Relaxed structures from a DFT study of Ga on As's site near the interface of HfO2 on GaAs(110)

They can include metastable forms and reference structures, such as a clean host or a free molecule. Learned potentials proposed many of the starting structures, and made any amorphous part.

A periodic cell (As47Ga49H4Hf39O78, charge +3, net moment 1 μB), relaxed in r2SCAN:
217
Lattice="11.3358 0 0 0 12.0234 0 -0.0142 0.5917 27.5038" pbc="T T T"
As 7.04 0.112 0.005
Ga 8.188 2.27 0.089
As 1.252 0.109 0.307
As 6.891 4.371 0.292
Ga 2.821 2.042 0.436
As 1.334 4.035 0.447
Ga 8.687 10.369 0.467
Ga 8.495 6.161 0.617
As 7.333 8.318 0.641
Ga 2.65 10.146 0.567
As 1.289 8.078 0.727
Ga 2.624 6.03 0.797
Ga 5.834 0.194 2.191
As 9.806 2.183 2.194
Ga 0.007 0.239 2.385
As 4.301 2.135 2.429
Ga 11.294 4.092 2.437
Ga 5.656 4.188 2.401
As 4.306 10.252 2.364
As 4.323 6.223 2.497
Ga 5.701 8.254 2.481
As 9.956 10.265 2.55
As 9.948 6.151 2.554
Ga 11.245 8.211 2.685
Ga 8.506 2.17 4.282
As 1.436 0.227 4.417
As 7.071 0.192 4.354
Ga 2.895 2.18 4.423
As 1.462 4.181 4.396
As 7.081 4.17 4.412
Ga 2.872 10.252 4.379
Ga 2.854 6.212 4.458
Ga 8.463 6.18 4.473
As 1.463 8.232 4.543
As 7.106 8.224 4.481
Ga 8.495 10.246 4.484
As 9.926 2.209 6.324
Ga 0.002 4.209 6.343
Ga 0.023 0.222 6.415
Ga 5.682 0.187 6.365
Ga 5.659 4.205 6.396
As 9.936 6.225 6.433
Ga 5.682 8.236 6.446
As 4.254 10.232 6.415
As 4.272 2.198 6.487
As 4.281 6.225 6.459
Ga 0.029 8.226 6.514
As 9.953 10.236 6.472
Ga 8.548 2.175 8.346
Ga 2.758 2.28 8.402
As 7.119 4.186 8.377
As 1.41 4.281 8.354
Ga 2.866 6.245 8.44
Ga 8.54 6.234 8.434
As 7.101 8.234 8.449
Ga 2.86 10.246 8.424
As 7.131 12.199 8.354
As 1.428 0.223 8.487
As 1.448 8.237 8.508
Ga 8.576 10.191 8.492
As 9.988 2.216 10.323
Ga 0.043 4.221 10.349
Ga 5.877 4.555 10.406
As 9.929 6.203 10.442
Ga 5.7 8.273 10.444
Ga 5.821 12.111 10.399
Ga 4.138 1.91 10.491
As 4.211 6.276 10.51
Ga 0.071 8.156 10.531
As 4.205 10.244 10.468
As 10.009 10.181 10.501
Ga 0.032 12.223 10.525
Ga 8.54 2.27 12.248
As 1.526 4.229 12.296
As 7.341 12.166 12.258
Ga 8.41 6.239 12.357
As 7.045 4.171 12.452
As 7.034 8.245 12.459
Ga 8.632 10.089 12.518
Ga 2.749 10.201 12.505
As 1.449 8.124 12.573
As 1.327 12.205 12.646
Ga 2.99 6.176 12.691
Ga 2.716 2.172 12.821
Ga 5.694 11.996 13.951
As 10.032 2.37 14.194
Ga -0.002 4.523 14.158
As 9.665 6.246 14.41
Ga 11.189 8.188 14.448
As 4.138 10.202 14.43
As 4.43 2.091 14.452
Ga 5.673 8.254 14.526
Ga 5.703 4.234 14.558
As 9.792 10.184 14.688
Ga 11.064 12.242 14.691
As 4.306 6.218 14.759
H 8.988 2.487 15.281
O 1.209 5.114 15.372
O 6.466 11.649 15.616
H 6.641 8.486 15.721
O 7.025 4.134 15.933
O 0.397 8.022 16.317
O 0.062 0.731 16.517
Hf 4.383 11.889 16.665
Hf 8.326 5.646 16.77
Hf 1.548 6.248 16.859
O 8.663 7.879 17.215
O 9.036 3.83 17.323
O 3.073 1.214 17.385
O 6.515 6.299 17.431
Hf 10.245 9.054 17.374
Hf 7.26 11.637 17.408
O 5.844 1.204 17.452
O 2.745 10.756 17.507
Hf 6.918 2.88 17.623
O 3.214 7.476 17.64
O 8.519 1.328 17.662
Hf 10.38 2.361 17.697
O 2.872 4.911 17.714
O 5.076 3.787 17.82
O 5.376 10.512 17.811
O 8.993 10.663 17.808
O 0.167 5.502 18.001
Hf 4.628 5.933 18.04
Hf 1.292 12.196 18.062
O 1.078 2.461 18.204
Hf 3.201 3.009 18.391
Hf 3.696 9.275 18.515
O 0.069 10.416 18.692
O 8.699 5.961 18.768
Hf 7.401 7.58 18.957
O 10.806 0.928 19.14
O 10.642 7.924 19.059
O 5.266 7.763 19.238
O 7.259 11.795 19.49
Hf 9.336 11.678 19.633
O 7.15 3.216 19.655
O 10.416 3.456 19.678
Hf 10.542 5.913 19.651
O 2.153 9.056 19.878
O 7.709 9.289 19.88
O 1.947 0.683 19.968
O 4.341 2.136 20.027
O 4.924 5.223 19.978
O 2.244 3.746 20.058
O 4.197 10.363 20.241
Hf 0.168 9.137 20.399
Hf 0.723 2.401 20.463
Hf 6.276 10.477 20.657
O 7.239 6.829 20.841
Hf 8.767 3.387 20.945
O 8.937 1.242 20.981
Hf 5.525 3.438 20.974
O 0.669 6.382 21.031
O 10.144 10.59 21.108
Hf 3.493 0.576 21.25
O 9.406 5.276 21.232
Hf 5.249 6.773 21.295
O 3.282 7.058 21.455
Hf 2.257 5.158 21.566
O 5.431 12.11 21.609
O 10.044 8.029 21.693
Hf 3.128 9.156 21.767
O 5.296 8.812 21.885
O 0.167 1.268 22.101
O 0.882 3.689 22.127
O 7.213 4.333 22.118
O 4.112 4.289 22.24
O 1.141 8.909 22.252
O 7.53 10.842 22.343
O 2.895 1.868 22.581
Hf 8.178 6.256 22.591
O 3.056 11.058 22.585
O 5.93 2.312 22.716
Hf 9.193 9.566 22.755
Hf 9.663 0.889 22.882
O 9.314 2.984 22.865
Hf 0.197 7.238 23.078
O 5.871 6.494 23.202
O 1.77 5.882 23.387
O 7.744 8.254 23.351
Hf 6.256 12.266 23.412
O 9.992 6.037 23.622
Hf 0.942 2.411 23.767
O 10.026 11.133 23.815
Hf 5.808 8.648 23.925
O 3.536 8.799 23.942
Hf 4.22 3.042 23.964
Hf 7.585 3.177 24.015
O 7.905 1.13 24.063
O 10.252 8.588 24.195
O 5.531 10.6 24.311
O 4.591 0.96 24.5
O 7.808 5.315 24.49
O 10.705 1.444 24.629
Hf 3.412 11.394 24.573
O 1.714 12.445 24.682
O 3.999 5.044 24.784
O 2.428 3.204 24.857
O 0.182 4.213 24.914
O 5.911 3.528 25.029
Hf 5.809 5.682 25.203
O 0.882 7.267 25.181
Hf 2.03 5.248 25.292
O 0.958 9.866 25.342
Hf 9.811 5.079 25.383
Hf 11.296 11.662 25.401
O 5.682 7.621 25.578
Hf 2.556 8.532 25.662
O 8.807 3.363 25.798
Hf 10.733 8.567 26.094
O 3.415 10.308 26.321
O 3.112 6.765 26.435
O 9.737 6.772 26.579
O 10.008 10.426 26.616
H 3.908 2.611 26.832
H 6.411 8.872 26.955

A periodic cell (As47Ga49H4Hf39O78, charge +3, net moment 1 μB), relaxed in r2SCAN:
217
Lattice="11.3358 0 0 0 12.0234 0 -0.0142 0.5917 27.5038" pbc="T T T"
As 7.047 0.107 0.003
Ga 8.19 2.268 0.084
As 1.261 0.104 0.31
As 6.893 4.368 0.296
Ga 2.827 2.037 0.441
As 1.346 4.031 0.455
Ga 8.693 10.363 0.467
Ga 8.504 6.154 0.622
As 7.34 8.309 0.647
Ga 2.659 10.139 0.568
As 1.294 8.074 0.729
Ga 2.632 6.028 0.8
Ga 5.843 0.185 2.188
As 9.811 2.178 2.197
Ga 0.01 0.232 2.385
As 4.312 2.128 2.438
Ga 11.303 4.083 2.44
Ga 5.666 4.183 2.411
As 4.316 10.242 2.368
As 4.328 6.217 2.506
Ga 5.713 8.241 2.491
As 9.957 6.142 2.561
As 9.961 10.256 2.552
Ga 11.252 8.203 2.687
As 7.082 0.185 4.346
Ga 8.515 2.166 4.286
As 1.437 0.218 4.422
Ga 2.896 2.17 4.423
As 1.471 4.176 4.409
As 7.084 4.163 4.428
Ga 2.877 10.242 4.381
Ga 2.863 6.207 4.472
Ga 8.483 6.16 4.489
As 1.465 8.227 4.55
As 7.116 8.208 4.494
Ga 8.499 10.233 4.485
As 9.928 2.204 6.338
Ga 0.016 0.207 6.415
Ga 5.689 0.177 6.351
Ga 0.029 4.185 6.366
Ga 5.684 4.205 6.432
As 4.256 10.226 6.416
As 4.287 2.195 6.498
As 4.281 6.216 6.477
As 9.95 6.207 6.462
Ga 0.029 8.212 6.522
Ga 5.683 8.225 6.455
As 9.945 10.227 6.48
As 7.119 0.194 8.348
Ga 8.53 2.205 8.349
Ga 2.75 2.189 8.38
As 1.453 4.247 8.397
As 7.106 4.211 8.427
Ga 8.531 6.226 8.449
Ga 2.855 10.223 8.424
As 1.403 0.188 8.495
Ga 2.885 6.235 8.478
As 1.441 8.221 8.513
As 7.098 8.236 8.458
Ga 8.565 10.191 8.5
As 9.97 2.224 10.329
Ga 5.748 12.092 10.346
Ga 0.036 4.22 10.36
Ga 5.706 4.334 10.432
As 9.931 6.213 10.445
Ga 4.328 2.191 10.501
As 4.243 6.279 10.522
Ga 0.068 8.162 10.539
Ga 5.696 8.261 10.451
As 4.187 10.23 10.469
As 9.996 10.191 10.505
Ga 0.014 12.233 10.541
As 7.29 12.202 12.207
Ga 8.51 2.304 12.252
As 1.525 4.24 12.294
As 7.057 4.232 12.435
Ga 8.417 6.261 12.361
As 7.027 8.262 12.465
Ga 8.606 10.113 12.513
Ga 2.738 10.21 12.508
As 1.442 8.134 12.578
Ga 2.998 6.189 12.672
As 1.311 12.207 12.658
Ga 2.701 2.163 12.788
Ga 5.686 12.006 13.941
As 10.017 2.37 14.188
Ga -0.005 4.52 14.159
As 4.429 2.114 14.404
As 9.671 6.255 14.412
Ga 11.178 8.199 14.445
As 4.134 10.21 14.427
Ga 5.727 4.252 14.525
Ga 5.661 8.254 14.53
As 9.769 10.194 14.682
Ga 11.055 12.244 14.683
As 4.298 6.218 14.757
H 8.985 2.498 15.286
O 1.2 5.107 15.38
O 6.466 11.663 15.603
H 6.625 8.496 15.727
O 7.022 4.142 15.932
O 0.396 8.037 16.314
O 0.057 0.738 16.513
Hf 4.379 11.895 16.657
Hf 8.325 5.651 16.766
Hf 1.548 6.256 16.853
O 8.66 7.886 17.215
O 9.037 3.837 17.319
O 3.07 1.223 17.37
O 5.84 1.211 17.441
O 6.514 6.304 17.431
Hf 10.241 9.062 17.371
Hf 7.257 11.643 17.398
O 2.744 10.764 17.505
Hf 6.914 2.887 17.616
O 3.214 7.484 17.637
O 8.515 1.333 17.658
Hf 10.377 2.363 17.691
O 2.869 4.918 17.712
O 5.073 3.792 17.82
O 5.374 10.519 17.8
O 8.989 10.671 17.806
O 0.171 5.516 18.004
Hf 4.626 5.939 18.035
Hf 1.289 12.203 18.056
O 1.076 2.465 18.201
Hf 3.198 3.015 18.386
Hf 3.695 9.282 18.51
O 0.069 10.422 18.687
O 8.699 5.965 18.766
Hf 7.401 7.584 18.954
O 10.802 0.933 19.137
O 10.638 7.933 19.059
O 5.265 7.769 19.236
O 7.253 11.801 19.483
Hf 10.541 5.922 19.65
Hf 9.331 11.684 19.63
O 7.149 3.222 19.651
O 10.415 3.461 19.676
O 2.152 9.062 19.875
O 7.709 9.295 19.878
O 1.947 0.688 19.962
O 4.339 2.14 20.023
O 4.923 5.228 19.976
O 2.242 3.749 20.054
O 4.198 10.369 20.236
Hf 0.167 9.146 20.395
Hf 0.721 2.405 20.458
Hf 6.276 10.482 20.653
O 7.239 6.834 20.84
Hf 8.766 3.392 20.94
O 8.934 1.247 20.98
Hf 5.524 3.442 20.969
O 0.668 6.385 21.033
O 10.141 10.597 21.105
Hf 3.493 0.58 21.245
O 9.405 5.281 21.23
Hf 5.249 6.779 21.29
O 3.282 7.062 21.454
Hf 2.257 5.16 21.564
O 5.431 12.115 21.607
O 10.044 8.034 21.692
Hf 3.127 9.16 21.762
O 5.295 8.817 21.883
O 0.167 1.271 22.098
O 0.885 3.691 22.126
O 7.212 4.337 22.115
O 4.111 4.29 22.238
O 1.14 8.913 22.249
O 7.531 10.847 22.34
O 2.896 1.869 22.58
Hf 8.178 6.26 22.588
O 3.058 11.061 22.583
O 5.931 2.316 22.713
Hf 9.194 9.569 22.753
Hf 9.664 0.893 22.879
O 9.315 2.988 22.862
Hf 0.198 7.241 23.074
O 5.87 6.498 23.2
O 7.744 8.258 23.349
O 1.771 5.884 23.386
Hf 6.257 12.27 23.409
O 9.993 6.041 23.62
Hf 0.945 2.411 23.764
O 10.028 11.137 23.813
Hf 5.808 8.651 23.923
O 3.537 8.803 23.94
Hf 4.221 3.045 23.96
Hf 7.584 3.18 24.009
O 7.905 1.134 24.06
O 10.252 8.59 24.195
O 5.533 10.603 24.309
O 4.592 0.962 24.498
O 7.808 5.318 24.488
O 10.708 1.446 24.627
Hf 3.414 11.395 24.57
O 1.715 12.445 24.681
O 3.999 5.046 24.781
O 2.43 3.205 24.857
O 0.184 4.216 24.916
O 5.912 3.531 25.027
Hf 5.81 5.686 25.199
O 0.884 7.268 25.181
Hf 2.031 5.249 25.291
O 0.961 9.866 25.343
Hf 9.811 5.081 25.379
Hf 11.298 11.663 25.398
O 5.683 7.624 25.576
Hf 2.56 8.532 25.66
O 8.807 3.365 25.796
Hf 10.736 8.566 26.092
O 3.418 10.308 26.32
O 3.114 6.765 26.436
O 9.742 6.769 26.581
O 10.012 10.426 26.617
H 3.919 2.606 26.842
H 6.416 8.852 26.962

A periodic cell (As47Ga49H4Hf39O78, charge +4), relaxed in r2SCAN:
217
Lattice="11.3358 0 0 0 12.0234 0 -0.0142 0.5917 27.5038" pbc="T T T"
As 7.05 0.105 0.003
Ga 8.185 2.266 0.07
As 1.263 0.1 0.311
As 6.897 4.369 0.294
Ga 2.831 2.021 0.429
As 1.364 4.023 0.464
Ga 8.693 10.355 0.456
Ga 8.507 6.152 0.616
As 7.34 8.306 0.639
Ga 2.659 10.132 0.563
As 1.296 8.072 0.732
Ga 2.637 6.027 0.796
Ga 5.842 0.183 2.178
As 9.81 2.179 2.193
Ga 0.01 0.231 2.378
As 4.315 2.134 2.434
Ga 11.303 4.081 2.429
Ga 5.67 4.183 2.398
As 4.317 10.245 2.363
As 4.333 6.223 2.502
Ga 5.717 8.245 2.481
As 9.96 10.261 2.545
As 9.961 6.145 2.556
Ga 11.254 8.205 2.682
As 7.078 0.195 4.342
Ga 8.515 2.168 4.275
As 1.441 0.224 4.416
Ga 2.894 2.176 4.409
As 1.469 4.185 4.402
As 7.088 4.174 4.417
Ga 2.881 10.245 4.372
Ga 2.862 6.212 4.457
Ga 8.483 6.171 4.475
As 1.466 8.235 4.545
As 7.119 8.221 4.485
Ga 8.503 10.241 4.477
Ga 5.686 0.183 6.345
As 9.93 2.216 6.326
Ga 0.025 0.222 6.404
Ga 0.021 4.201 6.351
Ga 5.663 4.212 6.395
As 9.95 6.225 6.445
Ga 5.69 8.236 6.444
As 4.257 10.234 6.411
As 4.279 2.203 6.482
As 4.283 6.233 6.462
Ga 0.036 8.225 6.517
As 9.956 10.242 6.47
As 7.133 0.189 8.334
Ga 8.554 2.184 8.347
Ga 2.76 2.255 8.373
As 7.121 4.197 8.375
As 1.431 4.276 8.376
Ga 2.875 6.249 8.445
Ga 8.544 6.238 8.434
As 7.102 8.244 8.449
Ga 2.862 10.239 8.421
As 1.425 0.22 8.491
As 1.443 8.239 8.513
Ga 8.581 10.193 8.49
As 9.987 2.225 10.322
Ga 0.04 4.228 10.356
Ga 5.895 4.589 10.405
As 9.924 6.211 10.443
Ga 5.707 8.279 10.446
Ga 5.835 12.089 10.369
Ga 4.094 1.87 10.549
As 4.209 6.294 10.515
Ga 0.067 8.162 10.539
As 10.004 10.194 10.498
As 4.196 10.259 10.47
Ga 0.032 12.231 10.533
Ga 8.539 2.281 12.246
As 7.324 12.184 12.246
As 1.516 4.246 12.299
Ga 8.406 6.244 12.358
As 7.039 4.179 12.453
As 7.031 8.258 12.461
Ga 8.628 10.097 12.516
Ga 2.74 10.21 12.514
As 1.44 8.136 12.576
Ga 2.985 6.187 12.697
As 1.314 12.212 12.657
Ga 2.697 2.183 12.82
Ga 5.689 11.994 13.955
As 10.021 2.384 14.192
Ga 11.325 4.537 14.161
As 4.43 2.104 14.429
As 9.655 6.257 14.41
As 4.134 10.205 14.432
Ga 11.177 8.196 14.451
Ga 5.67 8.259 14.531
Ga 5.698 4.249 14.565
As 9.775 10.195 14.683
Ga 11.042 12.253 14.702
As 4.301 6.23 14.758
H 8.974 2.511 15.274
O 1.207 5.137 15.363
O 6.463 11.653 15.612
H 6.643 8.493 15.719
O 7.02 4.14 15.928
O 0.387 8.034 16.312
O 0.053 0.739 16.517
Hf 4.379 11.889 16.674
Hf 8.32 5.656 16.777
Hf 1.54 6.256 16.865
O 8.658 7.881 17.215
O 9.026 3.836 17.325
O 3.066 1.221 17.373
O 5.837 1.208 17.448
O 6.507 6.302 17.431
Hf 10.24 9.057 17.383
Hf 7.26 11.645 17.408
O 2.742 10.761 17.511
Hf 6.912 2.885 17.622
O 3.206 7.479 17.64
O 8.512 1.334 17.656
Hf 10.374 2.369 17.705
O 2.864 4.914 17.709
O 5.069 3.792 17.816
O 5.373 10.515 17.813
O 8.991 10.669 17.805
O 0.153 5.504 17.994
Hf 4.621 5.935 18.044
Hf 1.286 12.201 18.063
O 1.073 2.463 18.203
Hf 3.193 3.012 18.39
Hf 3.691 9.276 18.519
O 0.065 10.42 18.694
O 8.693 5.967 18.772
Hf 7.394 7.585 18.961
O 10.8 0.931 19.141
O 10.642 7.927 19.06
O 5.26 7.767 19.239
O 7.257 11.8 19.487
Hf 9.333 11.678 19.637
O 7.145 3.218 19.654
O 10.412 3.459 19.679
Hf 10.538 5.915 19.653
O 2.15 9.057 19.88
O 7.71 9.295 19.879
O 1.944 0.687 19.966
O 4.335 2.139 20.024
O 4.918 5.224 19.978
O 2.237 3.749 20.056
O 4.192 10.368 20.242
Hf 0.166 9.14 20.402
Hf 0.72 2.402 20.466
Hf 6.272 10.48 20.655
O 7.234 6.833 20.843
Hf 8.763 3.388 20.945
O 8.936 1.244 20.984
Hf 5.52 3.438 20.972
O 0.665 6.382 21.032
O 10.142 10.592 21.111
Hf 3.492 0.576 21.248
O 9.402 5.277 21.231
Hf 5.244 6.774 21.296
O 3.279 7.06 21.457
Hf 2.255 5.158 21.566
O 5.431 12.115 21.606
O 10.042 8.03 21.693
Hf 3.126 9.158 21.767
O 5.295 8.814 21.884
O 0.167 1.268 22.105
O 0.885 3.688 22.132
O 7.208 4.335 22.116
O 4.11 4.289 22.239
O 1.139 8.911 22.255
O 7.527 10.842 22.343
O 2.896 1.866 22.585
Hf 8.177 6.258 22.588
O 3.058 11.06 22.589
O 5.929 2.315 22.717
Hf 9.191 9.567 22.754
Hf 9.662 0.894 22.885
O 9.312 2.988 22.866
Hf 0.196 7.238 23.074
O 5.868 6.497 23.204
O 1.768 5.882 23.388
O 7.744 8.254 23.351
Hf 6.257 12.267 23.409
O 9.992 6.037 23.619
Hf 0.947 2.407 23.77
O 10.027 11.134 23.816
Hf 5.81 8.652 23.923
O 3.538 8.798 23.939
Hf 4.219 3.043 23.963
Hf 7.576 3.178 24.007
O 7.903 1.132 24.064
O 10.249 8.586 24.197
O 5.531 10.603 24.313
O 4.593 0.962 24.503
O 7.806 5.315 24.488
O 10.707 1.445 24.633
Hf 3.417 11.397 24.573
O 1.715 12.443 24.687
O 3.996 5.047 24.779
O 2.431 3.201 24.867
O 0.184 4.216 24.927
O 5.908 3.532 25.032
Hf 5.806 5.687 25.194
O 0.884 7.265 25.184
Hf 2.03 5.248 25.289
O 0.961 9.861 25.347
Hf 9.807 5.078 25.375
Hf 11.296 11.658 25.395
O 5.681 7.625 25.578
Hf 2.562 8.53 25.655
O 8.804 3.361 25.797
Hf 10.739 8.56 26.089
O 3.419 10.304 26.322
O 3.114 6.765 26.439
O 9.744 6.762 26.583
O 10.013 10.423 26.619
H 3.936 2.579 26.846
H 6.415 8.838 26.955

A periodic cell (As47Ga49H4Hf39O78, charge +2), relaxed in HSE06:
217
Lattice="11.3358 0 0 0 12.0234 0 -0.0142 0.5917 27.5038" pbc="T T T"
As 7.046 0.105 0.001
Ga 8.203 2.261 0.105
As 1.252 0.102 0.305
As 6.902 4.364 0.292
Ga 2.829 2.04 0.429
As 1.329 4.031 0.441
Ga 8.694 10.366 0.47
Ga 8.505 6.156 0.625
As 7.337 8.31 0.648
Ga 2.661 10.149 0.568
As 1.3 8.072 0.724
Ga 2.632 6.018 0.796
Ga 5.85 0.184 2.197
As 9.811 2.177 2.196
Ga 0.011 0.234 2.393
As 4.309 2.121 2.406
Ga 5.662 4.179 2.411
As 4.312 10.246 2.369
Ga 11.304 4.084 2.452
As 4.326 6.211 2.501
Ga 5.702 8.245 2.495
As 9.961 10.253 2.547
As 9.958 6.14 2.558
Ga 11.25 8.204 2.69
Ga 8.52 2.164 4.3
As 1.431 0.222 4.426
As 7.084 0.18 4.356
Ga 2.913 2.168 4.407
As 1.466 4.162 4.407
As 7.087 4.156 4.42
Ga 2.866 10.247 4.383
Ga 2.853 6.2 4.468
Ga 8.476 6.163 4.487
As 1.467 8.22 4.545
As 7.114 8.206 4.489
Ga 8.501 10.233 4.491
Ga 5.717 0.147 6.383
Ga 0.004 0.203 6.43
As 4.338 2.184 6.438
As 9.913 2.198 6.359
Ga 0.008 4.196 6.37
Ga 5.709 4.225 6.444
As 4.258 10.216 6.411
As 4.284 6.207 6.466
As 9.931 6.203 6.46
Ga 0.016 8.21 6.509
Ga 5.685 8.222 6.46
As 9.942 10.214 6.486
Ga 2.623 2.192 8.099
Ga 8.468 2.2 8.354
As 1.447 4.261 8.4
Ga 8.497 6.207 8.445
Ga 2.875 10.206 8.426
As 7.086 12.194 8.415
As 7.061 4.21 8.481
Ga 2.903 6.249 8.476
As 1.455 8.209 8.486
As 7.099 8.23 8.463
Ga 8.543 10.213 8.495
As 1.412 12.186 8.518
As 9.937 2.209 10.332
Ga -0.003 4.197 10.35
As 9.951 6.217 10.417
Ga 5.677 8.277 10.447
Ga 5.641 12.135 10.399
Ga 5.565 4.328 10.452
As 4.24 6.323 10.532
Ga 0.096 8.16 10.508
As 4.184 10.199 10.48
As 10.022 10.157 10.488
Ga 11.317 12.237 10.545
Ga 4.775 2.201 11.283
As 7.357 12.144 12.203
Ga 8.502 2.294 12.281
As 1.483 4.281 12.302
Ga 8.46 6.294 12.338
As 7.12 4.279 12.391
As 7.04 8.261 12.451
Ga 8.647 10.093 12.501
Ga 2.739 10.206 12.496
As 1.432 8.136 12.586
Ga 3.005 6.216 12.672
As 1.249 12.169 12.692
Ga 2.418 2.208 13.057
Ga 5.739 11.891 13.904
As 4.571 2.143 14.027
As 10.015 2.388 14.216
Ga 11.303 4.569 14.173
As 9.659 6.299 14.429
As 4.119 10.192 14.437
Ga 5.805 4.325 14.456
Ga 5.68 8.248 14.516
Ga 11.192 8.222 14.465
As 9.734 10.176 14.72
Ga 11.003 12.228 14.703
As 4.307 6.216 14.763
H 8.965 2.518 15.294
O 1.2 5.093 15.399
O 6.416 11.666 15.63
H 6.625 8.501 15.733
O 7.019 4.142 15.934
O 0.413 8.037 16.337
O 0.053 0.737 16.521
Hf 4.398 11.872 16.659
Hf 8.327 5.644 16.767
Hf 1.552 6.252 16.858
O 8.66 7.884 17.23
O 3.077 1.238 17.303
O 9.026 3.827 17.328
O 5.846 1.21 17.442
O 6.523 6.298 17.442
Hf 10.241 9.058 17.372
Hf 7.266 11.645 17.408
O 2.76 10.772 17.519
Hf 6.912 2.887 17.617
O 3.22 7.476 17.646
O 8.518 1.328 17.658
Hf 10.379 2.359 17.686
O 2.879 4.911 17.714
O 5.075 3.787 17.825
O 5.374 10.519 17.818
O 8.992 10.669 17.818
O 0.184 5.522 18.021
Hf 4.63 5.931 18.031
Hf 1.3 12.213 18.044
O 1.083 2.459 18.195
Hf 3.201 3.007 18.379
Hf 3.696 9.273 18.521
O 0.067 10.425 18.69
O 8.707 5.961 18.764
Hf 7.406 7.572 18.953
O 10.816 0.936 19.131
O 10.643 7.935 19.068
O 5.266 7.758 19.236
O 7.267 11.789 19.481
Hf 9.347 11.687 19.63
O 7.15 3.213 19.655
O 10.418 3.453 19.674
Hf 10.544 5.927 19.656
O 1.968 0.701 19.943
O 2.156 9.065 19.882
O 7.693 9.283 19.875
O 4.343 2.139 20.019
O 2.246 3.748 20.047
O 4.929 5.225 19.977
O 4.207 10.35 20.241
Hf 0.727 2.406 20.449
Hf 0.17 9.148 20.399
Hf 6.281 10.474 20.657
O 7.24 6.826 20.842
Hf 8.769 3.389 20.939
O 8.946 1.243 20.977
Hf 5.525 3.44 20.971
O 0.671 6.373 21.039
O 10.14 10.593 21.105
Hf 3.5 0.581 21.244
O 9.402 5.278 21.23
Hf 5.253 6.777 21.286
O 3.288 7.057 21.454
Hf 2.261 5.153 21.569
O 5.434 12.111 21.601
O 10.059 8.042 21.692
Hf 3.13 9.154 21.771
O 5.294 8.809 21.887
O 0.171 1.273 22.087
O 0.896 3.682 22.118
O 7.215 4.326 22.113
O 4.116 4.283 22.238
O 1.146 8.905 22.245
O 7.527 10.838 22.338
O 2.9 1.866 22.576
Hf 8.172 6.251 22.594
O 3.058 11.062 22.569
O 5.928 2.312 22.712
Hf 9.198 9.566 22.757
Hf 9.672 0.893 22.88
O 9.311 2.981 22.856
Hf 0.197 7.237 23.076
O 5.879 6.498 23.196
O 7.748 8.256 23.346
O 1.773 5.883 23.384
Hf 6.258 12.267 23.405
O 9.985 6.046 23.625
Hf 0.957 2.4 23.753
O 10.024 11.138 23.81
Hf 5.812 8.644 23.923
O 3.535 8.83 23.95
O 7.908 1.129 24.046
Hf 4.227 3.037 23.963
Hf 7.595 3.174 24.021
O 10.258 8.59 24.191
O 5.537 10.6 24.3
O 4.593 0.95 24.484
O 7.81 5.309 24.486
O 10.72 1.439 24.614
Hf 3.419 11.377 24.563
O 1.719 12.431 24.672
O 2.429 3.21 24.837
O 4.005 5.035 24.786
O 0.185 4.22 24.906
O 5.917 3.529 25.018
Hf 5.812 5.675 25.206
O 0.886 7.271 25.173
Hf 2.031 5.243 25.29
O 0.958 9.864 25.344
Hf 9.817 5.08 25.384
Hf 11.305 11.659 25.403
O 5.691 7.615 25.567
Hf 2.551 8.532 25.676
O 8.813 3.366 25.794
Hf 10.736 8.565 26.094
O 3.416 10.309 26.315
O 3.111 6.761 26.425
O 9.74 6.774 26.575
O 10.012 10.422 26.607
H 3.895 2.611 26.798
H 6.419 8.849 26.959
